Calculated properties

Crystal; Space group; Case; Theory; Remark; Result
gaseous Ni(Me-amd)2; -; name: bis(N,N'-dimethylacetamidinato)nickel; ωB97X-D3(BJ); -; "Ni Hirshfeld charge 0.18 e; Hirshfeld charge on each N,N'-dimethylacetamidinato ligand -0.09 e"
Al0.25Ga0.75N capped with Si3N4 on its polar surfaces; -; "Ga atom (bonded to 3 N at 1.89 Å; 4.4 Å from the defect's centre; 1.0 Å into the Al0.25Ga0.75N from the interface at the metal face (0001) of Al0.25Ga0.75N) at interstitial H (charge +1; 1.8 Å into the amorphous Si3N4 from the interface at the metal face (0001) of Al0.25Ga0.75N) in a stack"; r²SCAN ΔSCF on HSE06 geometries; "atoms' shifts narrowly missed their lab check; one small model of the interface; includes a wider rearrangement of the stack; a bond of the stack has broken"; Ga 2p core-level shift relative to the mean binding energy inside defect-free Al0.25Ga0.75N 1.10 eV
amorphous indium gallium zinc oxide with an atomic ratio of In:Ga:Zn = 3:1:1; -; "O atom (bonded to 2 Ga and 1 Zn; 2.77 Å from the defect) at an O vacancy holding two H (charge 0; as two H on metals; the missing O was bonded to 4 In; nearest metals In at 2.1 Å, In at 2.2 Å, In at 2.4 Å, In at 2.6 Å and In at 3.8 Å)"; LAK on r²SCAN geometries; "such values missed their lab check; a learned potential made the glass; the structure isn't a minimum in HSE06"; ¹⁷O C_Q 3.66 MHz
reaction Co(CO)3(NO)* → Co(CO)2(NO)* + CO* on Si-terminated CoSi2(111) precovered with 5.4 CH3 per nm²; -; periodic surface cell of 1.12 square nanometres; r²SCAN+rVV10//rev-vdW-DF2; "the same calculation in rev-vdW-DF2 missed its lab check on clean surfaces' barriers; the surface itself rearranges; it binds differently on the clean surface; the clean surface's value is doubtful"; change in transition-state energy from the clean surface, with both energies relative to the gas -0.40 eV
a-Ta2O5 with 4.7 OH/nm²; -; "reaction O-H* + O-AlMe2* → (O)2AlMe* + CH4 (later ligand exchange; following O-H* + AlMe3 → O-AlMe2* + CH4; the grafted Al is bonded to one O and one OH of the surface), 1.27 nm² simulation cell"; rev-vdW-DF2//r²SCAN+rVV10; "r2SCAN+rVV10 missed its lab check on barriers; one patch of a glass that a learned potential made"; "activation energy 0.95 eV; reverse barrier from the adsorbed products 1.27 eV"
amorphous Zn2SiO4 network; -; reaction Si-O + CH3OH → Si-OCH3 + H-O of one molecule with one Si-O bond, for a representative 1.65 Å bond between the Si under attack (bound to 4 O) and the leaving-group O (bound to 1 Si and 2 Zn, at 90° and 161° to the bond); r²SCAN+rVV10; "this method missed its lab check on reaction energies; a learned potential made the glass; other bonds change too; the search is unsure in glasses with a metal; the attacked bond doesn't fully break; includes a lasting rearrangement of the glass"; energy of the product minus that of the free molecule plus the empty glass 1.83 eV
*Al(CH3)F → *Al(CH3) + *F on Ni2Al3(10-11) (Al-terminated); -; -; harmonic transition-state theory on optB88-vdW//rev-vdW-DF2; the same calculation in rev-vdW-DF2 missed its lab check on barriers; "log10(kf/s⁻¹) at 200 °C 9.6; log10(kf/s⁻¹) at 300 °C 10.3; log10(kf/s⁻¹) at 400 °C 10.7; log₁₀(k_−1/s⁻¹), reverse step, per site with θ = 1 for each reacting adsorbate, T = 300 °C 7.4"
HfNCl3(ads) → HfCl3(ads) + N(ads) on HfN(100) (Hf/N termination); -; -; optB88-vdW//rev-vdW-DF2; this method puts whole depositions too far uphill; ΔE_rxn (species adsorbed separately) 2.85 eV
2H-aluminium nitride; -; O-on-N substitution paired with a Ge-on-Al substitution, charge -1, spin 1/2, about C1 symmetry, nucleus: O with 3 Al at 1.77 to 1.84 Å, part of the defect, 2.59 Å from the atom with the most spin; DD-PBE0 on HSE06 geometries; this charge is never the stable one; "isotropic ¹⁷O hyperfine constant A_iso 3.49 MHz; ¹⁷O anisotropic HFCC A_aniso (A∥ = A_iso + 2A_aniso) -3.66 MHz; ¹⁷O quadrupolar coupling constant CQ 4.01 MHz; net spin within the atom's Voronoi cell 0.024 electrons"
initially bare W(110), after adding 14.2 F per nm²; -; one impact of a neutral 15 eV Ar atom, incident along the normal, aimed at a point 0.1 Å from the highest atom, which is F, on a line that passes 0.08 Å from F 1.6 Å above the top and 1.37 Å from W at the top, slab at 0 K, at the moment of the greatest force on the projectile; r²SCAN molecular dynamics; one trajectory, not a mean; "force on the bombarding species 19.9 eV/Å; distance between the projectile and the nearest F atom 1.67 Å; projectile depth d below the host's uppermost atom (d < 0 above it) -2.99 Å; E_kin of the projectile 5.64 eV"
HfO2; Pca21; In on Hf's site, charge 0, spin 1/2, about C1 symmetry, nucleus: Hf with 7 O at 2.09 to 2.24 Å, 3.54 Å from the atom with the most spin; PBEsol on HSE06 geometries; "a lower, rearranged state exists; the electron may be partly the host's own"; net spin within the atom's Voronoi cell -0.004 electrons
gaseous PI; -; name: phosphorus monoiodide; binary-encounter-Bethe (BEB) theory on Hartree-Fock orbitals with an ωB97M-V threshold; this method missed its lab check; peak electron-impact total ionization cross section (TICS) 9.20 Å²
single Co adatom on the Cu_0.75Zr_0.25 top layer of Cu(111); -; -; transition-state theory on r²SCAN+rVV10; "not checked against measurements; the adatom is metastable, as it's lower once it enters or rearranges the surface; a lower route may have been missed; functionals disagree on its spin; the added element's arrangement is assumed"; "hopping rate per path in the easiest direction at 25 °C 2600 s⁻¹; hopping rate per path in the easiest direction at 100 °C 180000 s⁻¹; hopping rate per path in the easiest direction at 250 °C 2.4e+07 s⁻¹; hopping rate per path in the easiest direction at 400 °C 3.6e+08 s⁻¹"
BaZrO3 perovskite (2 Y_Ba + 1 Ba vacancy per 8 f.u.); -; most stable configuration found, relaxed to zero stress, Pmm2, apc ≤ bpc ≤ cpc; PBEsol on r²SCAN+rVV10 geometries; not checked against measurements; "⟨Z*aa⟩ of Y 3.68 e; ⟨Z*bb⟩ of Y 3.86 e; avg. Y Born effective charge (BEC, cc component) 3.84 e; ⟨Z*aa⟩ of Ba 2.65 e; ⟨Z*bb⟩ of Ba 2.72 e; avg. Ba Born effective charge (BEC, cc component) 2.77 e"
an intermediate of the gas-phase addition Nb((CH3)3CN)(N(CH3)2)3 + BH3 → NbH(BH2NC(CH3)3)(N(CH3)2)3; -; singlet, with both the old and the new bonds; PW6B95-D3(BJ)//ωB97X-D3(BJ); not checked against measurements; H(298 K) − ΣH(free reactants, 298 K) -165.6 kJ/mol
hydroxylated α-Al2O3(0001), with 15.3 bridging OH per nm²; -; reaction O-H* + B(OEt)3 → O-B(OEt)2* + EtOH (first ligand exchange), 1.37 nm² cell; rev-vdW-DF2//r²SCAN+rVV10; not checked against measurements; "energy of adsorption of the unreacted species (exothermic taken as negative) -0.92 eV; energy of the separated products relative to the separated reactants -0.19 eV; net energy change for adsorption plus surface reaction, starting from separated reactants and excluding product desorption -0.98 eV; energy change on desorption of the product molecule (adsorbed → gas) 0.79 eV"
amorphous indium gallium zinc oxide with an atomic ratio of In:Ga:Zn = 1:2:1; -; "Ga atom (bonded to 5 O; to 4 O without the defect; 2.84 Å from the defect) at interstitial H (charge -1; as a hydroxyl; nearest metals In at 2.6 Å, In at 2.6 Å, Ga at 2.7 Å, Ga at 2.8 Å and Ga at 3.0 Å)"; r²SCAN; "not checked against measurements; a learned potential made the glass; metals trap two of the electrons, and in HSE06 such forms are almost never as stable as charge +1; includes a lasting rearrangement of the glass; without the cell's charged background, about 0.2 eV higher per unit of positive charge; with the core hole its sign may differ"; "initial-state gallium 1s core-electron binding energy minus its mean value in the film without defects 0.06 eV; ΔEB(Ga 1s, initial state) with respect to the same site in the defect-free cell 0.11 eV"
alpha-cristobalite SiO2 (101) surface carrying 4.9 × 10¹⁴ single silanols/cm²; -; "band of the Si-O stretch of OH bonded to Si (mixed with the motion of the slab's own bonds; the higher in wavenumber of 2 such; one mode per cell) at the reacting site before the step O-HfI3* + H2O → O-HfI2(OH)* + HI (earlier: HfI4 binds at O-H and loses I as HI), slab model with a cell area of 1.6 nm²"; rev-vdW-DF2; -; average length of the bonds undergoing the stretching vibration 1.625 Å
AlH3(N(CH3)3) adsorbed on Al/Ni-terminated NiAl(110) precovered with 3.0 (EtCp) per nm²; -; periodic surface cell of 1.64 square nanometres; r²SCAN+rVV10//rev-vdW-DF2; "the same calculation in rev-vdW-DF2 missed its lab check on clean surfaces; the clean surface's cell may differ in width"; adsorption energy penalty vs. the clean surface (positive = weaker binding) 0.91 eV
Ge(110) with a single fluorine atom chemisorbed on each first-layer germanium atom; -; "etch step (*Ge)(*GeF)GeF2 + H2O(g) → (*Ge)GeF2(OH) + *GeHF (H2O breaking the Ge-Ge chain bond; once the site has reacted with 1 F2), lateral cell size: 1.36 nm²"; RPBE//r²SCAN+rVV10; r2SCAN+rVV10 missed its lab check on barriers; "intrinsic activation barrier (referenced to the adsorbed reactants) 1.39 eV; barrier height relative to the separated reactants 1.17 eV; backward barrier 0.63 eV"
amorphous In-Ga-Zn oxide (In:Ga:Zn = 10:1:1); -; "In atom (bonded to 5 O; 3.78 Å from the defect) at an O vacancy with one H 2.1 Å away (charge -1; as H on metal; the missing O was bonded to 3 In and 1 Zn; the metals nearest to the vacant site are In at 1.6 Å, In at 1.8 Å, Zn at 2.4 Å, In at 2.8 Å and In at 3.5 Å)"; LAK on r²SCAN geometries; "such values missed their lab check, which had only other elements; a learned potential made the glass; it may ionize in a larger cell; metals trap two of the electrons, and in HSE06 such forms are almost never as stable as charge +1"; indium-115 quadrupolar coupling C_Q 224 MHz
Ga3AlP4; P-43m; Ru on Ga's site, an ordered alloy; r²SCAN; -; "Q_Bader(Ru), q = +1 0.23 e; Q_Bader(Ru), q = 0 0.21 e; Q_Bader(Ru), q = -2 0.10 e"
a 6-atom Co cluster on Si(111), with one CH3 on each top Si atom; -; unreacted with the surface; rev-vdW-DF2; "the same calculation in r2SCAN+rVV10 missed its lab check; may include a change of the surface itself; an atom lies within the surface; the lowest form lies wholly beneath the top layer; a larger cell may hold a lower, longer shape; the flat form isn't level"; energy of the non-flat (heaped or upright) geometry referenced to the flat-lying geometry -0.49 eV
hexagonal lanthanum sesquioxide; -; O vacancy paired with a Ge-on-La substitution, charge 0, spin 1/2, on the O site with 4 La at a mean 2.39 Å, about Cs symmetry, nucleus: La with 7 O at 2.34 to 2.94 Å, 3.89 Å from the atom with the most spin, mean of 2 alike; HSE06; this charge is never the stable one; "net spin within the atom's Voronoi cell 0.015 electrons; integrated p spin density inside the atomic PAW sphere 0.001 electrons; d-projected spin magnetization within the atom's PAW sphere 0.004 electrons; f-orbital spin population in the atom's PAW sphere 0.001 electrons"
carborundum; F-43m, #216; interstitial fluorine at the 90° Shockley partial with an carbon core, Burgers vector 1/6⟨112⟩, line along ⟨110⟩, glide plane (111), core structure: glide set, with the double-period reconstruction, one defect per 12.3 Å of line; HSE06 on r²SCAN geometries; the same calculation in r2SCAN missed its lab check in Si; "binding energy to the dislocation (positive = attractive) for a mid-gap Fermi level, charge state 0 at the core and +1 in the bulk 3.01 eV; Eb to the dislocation (q = +1, Eb > 0 attractive) 2.97 eV; Eb to the dislocation (q = -1, Eb > 0 attractive) 2.27 eV"
fluorite calcium difluoride; -; interstitial H atom, μ_tot(q = +1) = 0 μB, μ_tot(q = 0) = 1 μB; r²SCAN; "one charge is never the lowest (negative U); such values missed their lab check"; reorganisation energy λ for q = +1, starting at the q = 0 equilibrium geometry 5.41 eV
baddeleyite (zirconium(IV) oxide); -; Cl-on-O substitution, O site surrounded by 3 Zr atoms averaging 2.09 Å away, m_tot(q = 0) = 1 μB, m_tot(q = -1) = 0 μB; r²SCAN; "one charge would lose its carrier to a band; such energies were too low in their lab check"; vertical optical transition energy for electron ionization at q = -1 0.30 eV
CH3CH2CH2CH3 on the (001) face of Al/Cu-terminated η2-CuAl in the b < c < a setting; -; -; r²SCAN+rVV10//rev-vdW-DF2; the same calculation in rev-vdW-DF2 missed its lab check on binding energies; "Gibbs free energy change on adsorption (harmonic) at 200 °C and 10 Pa 0.69 eV; Gibbs free energy change on adsorption (harmonic) at 300 °C and 10 Pa 0.91 eV; Gibbs free energy change on adsorption (harmonic) at 400 °C and 10 Pa 1.12 eV"
the reaction SiH3OCH3* → SiH2OCH3* + H* on Si-terminated HfSi(210) (axes b < c < a); -; -; harmonic transition-state theory on RPBE//rev-vdW-DF2; -; "log10(kf/s⁻¹) at 200 °C 12.3; log10(kf/s⁻¹) at 300 °C 12.5; log10(kf/s⁻¹) at 400 °C 12.6; log₁₀(k_−1/s⁻¹), reverse step, per site with θ = 1 for each reacting adsorbate, T = 300 °C 13.1; log10 of the reactive sticking probability at 300 °C 0.0"
the reaction CH3OH* → CH2OH* + H* on Mo(110) precovered with 2.3 (EtCp) per nm²; -; 1.75 nm² cell; harmonic transition-state theory on rev-vdW-DF2; this method missed its lab check on clean surfaces' barriers; "log10(kf/s⁻¹) at 200 °C 5.2; log10(kf/s⁻¹) at 300 °C 6.3; log10(kf/s⁻¹) at 400 °C 7.1; log₁₀(k_−1/s⁻¹), reverse step, per site with θ = 1 for each reacting adsorbate, T = 300 °C 1.3"
a-In-Zn-O (cation ratio In:Zn = 1:2); -; "In atom (bonded to 5 O; 3.57 Å from the defect) at interstitial H (charge -1; as H on metal; nearest metals In at 1.9 Å, In at 2.0 Å, Zn at 2.8 Å, In at 2.9 Å and Zn at 3.1 Å)"; LAK on r²SCAN geometries; "such values missed their lab check, which had only other elements; a learned potential made the glass; usually not the lowest form at this charge"; indium-115 quadrupolar coupling C_Q 180 MHz
amorphous form of InGaZnO4; -; "In atom (bonded to 6 O; 3.69 Å from the defect) at an O vacancy with one H 2.6 Å away (charge -1; as H on metal; the missing O was bonded to 1 In, 1 Ga and 1 Zn; the metals nearest to the vacant site are In at 1.5 Å, Ga at 1.6 Å, Ga at 2.6 Å, Ga at 3.5 Å and Ga at 3.6 Å)"; LAK on r²SCAN geometries; "such values missed their lab check, which had only other elements; a learned potential made the glass; the structure isn't a minimum in HSE06; metals trap two of the electrons, and in HSE06 such forms are almost never as stable as charge +1"; indium-115 quadrupolar coupling C_Q -107 MHz